Formula & Space group & Case & Functional & Remark & Result \\
\hline
trigonal GaTlSeTe & P3m1, No. 156 & -3.6% biaxial strain in (0001), no Poisson relaxation & PBE+D3 & - & theoretical energy band gap 0.00 eV \\
SnSi2Ge3 & I-4m2 & - & GGA-PBE & - & elastic stiffness constant C33 109.0 GPa; elastic stiffness constant C44 54.03 GPa; ν_H 0.205; empirically predicted hardness H_V 6.894 GPa; longitudinal acoustic velocity (polycrystalline average) 5.268 km s⁻¹; polycrystalline transverse sound velocity 3.209 km s⁻¹ \\
tetragonal intermetallic Zr2OsCu & P4/mmm, No. 123 & +0.8% strain applied along the [110] axis & SevenNet-l3i5 (machine-learned potential) & - & E(ε) − E(0) 0.402 meV/atom; uniaxial stress (tension positive) 0.912 GPa \\
Ba3PbHf2O9 & P4/mmm & - & GGA-PBEsol & without LO-TO splitting & highest Γ-point phonon frequency 728 cm⁻¹ \\